DD-RSH-CAM predicts that an Au-for-Ti substitution (Au_{Ti}) in BaO₃Ti (No. 38) (1 in 6) has a theoretical E_LUMO − E_HOMO of 2.496 eV, a net spin magnetic moment per cell of 1 μ_B and a largest local spin magnetic moment μ_spin of 0.385 μ_B.
Hartree-Fock gives a Bi-for-Cu substitution (Bi_{Cu}) in melilite-type CuO₇Si₂Sr₂ (1 in 4) a theoretical E_LUMO − E_HOMO of 5.309 eV.